Computed values

Within rev-vdW-DF2, CH2CH2OH on Ir(111) with 7.8 preadsorbed CO per nm² (slab cell with a surface area of 1.03 nm²) (remark: this method missed its lab check on clean surfaces; the layer rearranges into a higher form than its reference, and a lower one may exist) is found to have a formation energy relative to CH4(g), H2O(g) and H2(g) of 1.87 eV and a ΔΔE_ads vs. clean surface (positive = weaker binding) of 0.72 eV.

Within r2SCAN, O_i near the a-Al2O3/a-InGaZn4O7 interface (0.7 Å into the amorphous Al2O3 from interface 1, bonded to 1 Al + 3 Zn at charge +1, bonded to 1 Al + 1 Ga + 1 Zn at charge -2, Fermi level at the VBM of amorphous InGaZn4O7, against O2 molecules) (remark: one site in one model; not converged with the cell's size; not checked against measurements) is found to have a ΔHf (q = -2) of 1.96 eV.